First-principles data

compound & system & functional & remark & slab excess energy over the bulk crystal and isolated HF and H2O at 0 K, divided by the combined area of both faces [J/m^2] & energy with respect to the bulk monoclinic (P21/c) phase and isolated HF and H2O molecules at 0 K [meV per cation] \\
\hline
Pca2_1 Hf0.5Zr0.5O2 (011) slab in vacuum (8 cation layers) & polar c axis, alternating Hf/Zr planes, 2 × (F⁻ added to the positive face, O → F on the negative face) per 37 Å² surface cell & one-shot HSE06 on r2SCAN+rVV10 orbitals and geometries & not checked against measurements; includes the effect of the field from its faces' net charge; it may have no barrier to the lower form; only metastable & 0.680 & 264.9 \\